crystal & space group & system & theory & remark & ΔE$_{sub}$ [eV] \\
\hline
Cd$_2$SSe & R3m & S-site Br (BrS), under +0.5% of biaxial strain in the (0001) plane ({111} on the underlying cubic axes), 1 in 7 & DFT (PBEsol) & - & 0.53 \\
brunogeierite (GeFe$_2$O$_4$) & - & Ge-site Ga (GaGe), 1 in 4 & DFT (r2SCAN) & doubtful: it includes the strain energy of another functional's geometry & -1.54 \\
In$_4$Te$_3$ & R-3m & In-site As (AsIn) (next to 6 Te), 1 in 16 & DFT (r2SCAN) & - & 1.11 \\
CdZnSSe & P3m1 & Te substituting for S, 1 in 9 & BLYP+D3 & doubtful: it includes the strain energy of another functional's geometry & 0.87 \\
MgCd$_2$Se$_3$ & P2$_1$ & Mg-site Sb (SbMg), 1 in 4 & DFT (PBE) & doubtful: it includes the strain energy of another functional's geometry & 3.61 \\
ScIn$_3$N$_4$ & P-43m & N-site C (CN), 1 in 16 & DFT-LDA & doubtful: it includes the strain energy of another functional's geometry & 4.24 \\
HfZrTiN$_3$ & P3m1 & Ti-site Sn (SnTi), under +3% of biaxial strain in the (0001) plane, 1 in 4 & SevenNet-l3i5 (machine-learned potential) & - & 5.47 \\
TaNbVN$_3$ & R3 & Ta-site Bi (Bi$_{Ta}$), 1 in 4 & PET-OMat-S (machine-learned potential) & - & 6.88 \\
GeSiO$_4$ & Cmmm & Ge-site In (InGe), 1 in 4 & PET-OMat-S (machine-learned potential) & - & 3.17 \\
CoNiSi4 & R-3m & Ge substituting for Si (10-fold site), 1 in 16 & SevenNet-l3i5 (machine-learned potential) & - & 0.64 \\
V$_2$AlO$_4$ & Imma & vanadium-site Mn (Mn$_{V}$) (6-fold site), 1 in 8 & AM05 & doubtful: it includes the strain energy of another functional's geometry & 1.33 \\
pyrite-type OsS$_2$ & Pa-3 & S-site P (PS), 1 in 32 & MACE-MPA-0 (machine-learned potential) & - & -0.04 \\
bct Sn & I4/mmm & In substituting for Sn, 1 in 32 & PET-OMat-S (machine-learned potential) & - & 0.02 \\
TaNbP$_2$ & P-6m2 & Ta-site Hf (HfTa), 1 in 9 & DFT (PBE) & - & -0.18 \\
TaTeF$_2$ & P4/mmm & Te-site As (AsTe), 1 in 8 & PET-OMat-S (machine-learned potential) & - & 0.40 \\
Al$_2$PAs & R3m & Al-site Sn (SnAl) (next to 3 As and 1 P), 1 in 16 & DFT (PBE) & - & 1.85 \\
SiGe & Cm & Ge-site As (AsGe) (site 3 of 6), 1 in 18 & DFT-LDA & doubtful: it includes the strain energy of another functional's geometry & 0.31 \\
ThNi & Pnma & Ni-site Mn (MnNi) (site 2 of 2), 1 in 16 & DFT (PBEsol) & - & 1.09 \\
LaPdCu$_4$ & R3m & Pd-site Au (AuPd), 1 in 4 & DFT (PBEsol) & - & 0.33 \\
SnGeSiN$_4$ & P2$_1$/m & Sn-site Ga (GaSn), 1 in 4 & PET-OMat-S (machine-learned potential) & - & -0.58 \\
fluorite-type PtAl$_2$ & Fm-3m & Al-site Pb (PbAl), 1 in 16 & SCAN & doubtful: it includes the strain energy of another functional's geometry & 2.29 \\
alpha-Si$_3$N$_4$ & P31c & N-site C (CN) (site 4 of 4), 1 in 16 & PBE+D3(BJ) & doubtful: it includes the strain energy of another functional's geometry & 3.73 \\
D03 Cu$_3$Al & - & Cu-site Pt (PtCu) (next to 4 Al and 4 Cu), 1 in 24 & DFT (PBE) & doubtful: it includes the strain energy of another functional's geometry & -1.23 \\
CoNi$_2$S$_4$ & Fddd & Co-site Bi (BiCo), 1 in 4 & DFT (r2SCAN) & - & 2.60 \\
rock-salt ZrN & Fm-3m & N-site O (ON), 1 in 16 & DFT (PBE) & doubtful: it includes the strain energy of another functional's geometry & -1.18 \\
C15 Mg$_2$La & - & Mg-site Ag (AgMg), 1 in 16 & SCAN & doubtful: it includes the strain energy of another functional's geometry & -0.45 \\
HfZrSi2O8 & I-4 & Ge substituting for Si (site 1 of 2), 1 in 4 & vdW-DF & doubtful: it includes the strain energy of another functional's geometry & 3.60 \\
rock-salt HfN & - & N-site S (SN), 1 in 16 & DFT-LDA & doubtful: it includes the strain energy of another functional's geometry & 3.24 \\
In$_2$GaAsSb$_2$ & Pmn2$_1$ & As-site Se (SeAs), 1 in 4 & PET-MAD-S 1.6 (machine-learned potential) & - & -0.21 \\
Al$_4$Se$_3$S & P3m1 & Al-site Sn (SnAl) (site 2 of 4), 1 in 16 & r2SCAN+D3(BJ)-ATM & - & 1.91 \\
MgCdZnO$_3$ & Cm & Zn-site In (InZn), 1 in 6 & DFT (PBEsol) & - & 0.23 \\
In$_4$Te$_2$SeS & P3m1 & S-site Sb (SbS), 1 in 4 & PBE+D3(BJ) & - & 1.60 \\